DFT results

2H-SiC in P63mc, started as wurtzite / PET-MAD-S 1.6 (machine-learned potential) (remark: doubtful: it includes the strain energy of another functional's geometry) / energy difference ΔE with respect to the R3m phase: -859.6 meV/atom